Simulation summary

formula & symmetry & method & result \\
\hline
Ga4AuPt3Ca2 & P-4m2 & r2SCAN meta-GGA & D(EF) with spin-orbit interaction 0.49 per eV per atom \\
SrCa2Ag3 & P4/mmm & r2SCAN meta-GGA & first-neighbor distance r(Ca–Ag) 3.16 Å; first-neighbor distance r(Sr–Ag) 3.39 Å \\
Al2CuCo3Hf2 & P3m1 & r2SCAN meta-GGA & bulk elastic modulus 143 GPa \\
GaMn4V3 & Pmmm & r2SCAN meta-GGA & calculated band gap 0.00 eV \\
La3IrPd2Sn3 & P-62m & r2SCAN meta-GGA & D(EF) with spin-orbit interaction 0.35 per eV per atom \\
NpRb3F8 & I4/mmm & r2SCAN shifted to the HSE06 gap & ordinary index no at 589 nm (E ⊥ c) 1.51; refractive index for 589 nm light polarised parallel to the c-axis 1.50 \\
Tl3Y2PuTe6 & C2/m & HSE06 hybrid DFT & calculated band gap 1.19 eV \\
Ca3AgGa2 & P4/mmm & r2SCAN meta-GGA & maximum ρλ over the transport axes 17.2 ×10⁻¹⁶ Ω m² \\
InAg3La4 & R-3m & r2SCAN meta-GGA & bare plasma frequency ωpl 3.14 eV; rms band velocity at the Fermi level 3.48 ×10⁵ m/s; product of electrical resistivity ρ and carrier mean free path λ 19.8 ×10⁻¹⁶ Ω m²; ωp,min 3.12 eV; Drude plasma energy (maximum over directions) 3.15 eV; ρλ along the most favorable axis 19.8 ×10⁻¹⁶ Ω m² \\
NH4(HF)3F & R3c & r2SCAN+rVV10 & electron band mass 0.59 mₑ \\
W4ScY & F-43m & r2SCAN meta-GGA & mean Bader atomic volume of yttrium 14.6 Å^3; mean Bader atomic volume of scandium 11.4 Å^3; mean Bader atomic volume of tungsten 22.3 Å^3 \\
Ca2SrSbO6 & P1 & r2SCAN meta-GGA & m*_DOS (electrons) 18 mₑ; conduction band effective density of states Nc at 300 K 1.9e+21 cm⁻³; separation between the lowest conduction band and the next one of the same spin 3.37 eV; hole mass 9.7 mₑ; hole DOS mass mdh 16 mₑ; valence band effective density of states Nv at 300 K 1.7e+21 cm⁻³ \\
NbTbBa2O6 & I4/m & r2SCAN shifted to the HSE06 gap & ordinary index no at 589 nm (E ⊥ c) 2.10; refractive index for 589 nm light polarised parallel to the c-axis 2.11 \\
RbMoS2O8 & P-3 & r2SCAN+U & local magnetic moment on Mo 1.80 μ_B \\
PuI2F & R3m & r2SCAN+rVV10 shifted to the HSE06 gap & calculated absorption threshold measured from the band-gap energy 0.06 eV; direct absorption onset at α = 10 μm⁻¹ 2.91 eV; direct contribution to the absorption coefficient at 589 nm 0.00 per μm; ideal PCE at 0.5 μm absorber thickness (direct transitions only) 9.4 % \\
In3AuLa4 & P4/mmm & r2SCAN meta-GGA & mean Bader atomic volume of lanthanum 25.4 Å^3; mean Bader atomic volume of gold 30.9 Å^3; mean Bader atomic volume of indium 35.4 Å^3 \\
CdHgRb2F6 & Fm-3m & r2SCAN meta-GGA & Rb-site Vzz 0.00 ×10²¹ V/m²; Hg-site Vzz 0.00 ×10²¹ V/m²; Cd-site Vzz 0.00 ×10²¹ V/m²; F-site Vzz 9.52 ×10²¹ V/m²; F-site field-gradient asymmetry parameter 0.00 \\
Zn2LaCa2Si2 & R-3m & r2SCAN+rVV10 & bulk elastic modulus 47 GPa \\
Ge3BF9 & P2_1/c & r2SCAN+rVV10 & in-plane effective electron mass m*e,∥ 5.0 mₑ; m*_DOS (electrons) 6.9 mₑ; conduction band effective density of states Nc at 300 K 4.5e+20 cm⁻³; energy separation to the next conduction band 0.00 eV; hole mass 7.9 mₑ; hole mass mh along the layers 6.6 mₑ \\
Fr2InI6O18 & R-3 & r2SCAN meta-GGA & E_f -0.65 eV/atom \\
IrInMg2O6 & R3 & r2SCAN meta-GGA & m*_DOS (electrons) 4.6 mₑ; conduction band effective density of states Nc at 300 K 2.5e+20 cm⁻³; separation between the lowest conduction band and the next one of the same spin 0.18 eV; hole mass 7.6 mₑ; hole DOS mass mdh 9.8 mₑ; valence band effective density of states Nv at 300 K 7.7e+20 cm⁻³ \\
Mo2Dy2O7 & I4_1/a & r2SCAN+U & mean Bader charge on dysprosium atoms 2.24 e; mean Bader charge on molybdenum atoms 2.38 e; mean Bader charge on oxygen atoms -1.32 e \\
PtBa5As2O & Cmc2_1 & r2SCAN+rVV10 & splitting of the top two valence bands 0.02 eV \\
Y3Rh2B2N3 & I4/mmm & r2SCAN meta-GGA & bare plasma frequency ωpl 3.00 eV; rms band velocity at the Fermi level 3.97 ×10⁵ m/s; product of electrical resistivity ρ and carrier mean free path λ 27.2 ×10⁻¹⁶ Ω m²; ωp,min 2.67 eV; Drude plasma energy (maximum over directions) 3.16 eV; ρλ along the most favorable axis 22.8 ×10⁻¹⁶ Ω m² \\